Simulation summary

At the HLE16 level, monoclinic BaMoO4 [P21/m, #11] (remark: doubtful) shows a m_e* of 8.46 m_e.
At the r²SCAN+SOC level, Ba2As [Fm-3m] shows an electronic density of states near the Fermi level (within about 0.4 eV) of 0.654 states/eV per atom.